First-principles data

ScNbMnCo (P4mm), on the lattice of ScVMnCo | PBEsol | mean Fermi velocity 2.820 10⁵ m/s
TiNbN₂ (#123) | LDA (remark: doubtful) | mean Fermi velocity 7.804 10⁵ m/s
body-centered cubic Au | WC | mean Fermi velocity 14.05 10⁵ m/s
AuAlO₂ (#156) | PBE | mean Fermi velocity 1.344 10⁵ m/s
Au3Li (Pm-3m) | r2SCAN | mean Fermi velocity 8.911 10⁵ m/s | shear modulus (Hill average) 27.04 GPa | Young's modulus (Hill average) 75.24 GPa | elastic constant C11 139.7 GPa | elastic constant C12 103.2 GPa | elastic constant C44 35.17 GPa
fcc Ag | r2SCAN | mean Fermi velocity 14.64 10⁵ m/s
hexagonal close-packed Ru | r2SCAN | mean Fermi velocity 7.137 10⁵ m/s | melting point 2433 K [experimental value: melting point 2310 °C (cph)]
Se (#55) | PBEsol (remark: doubtful) | mean Fermi velocity 11.22 10⁵ m/s
CaCuOS (#47) | PW91 | mean Fermi velocity 6.266 10⁵ m/s
BiAlPAs (Pmm2), at 2 GPa | PBE | mean Fermi velocity 5.633 10⁵ m/s
fluorite-type ZrH₂ | r2SCAN | mean Fermi velocity 2.673 10⁵ m/s
GdGaGe (#187) | r2SCAN | mean Fermi velocity 5.148 10⁵ m/s | largest spin moment on one atom 6.812 μB